Simulation summary

Crystal; Symmetry; Theory; Theoretical band gap [eV]
tetragonal WMo2; I4/mmm, No. 139; r²SCAN; 0.00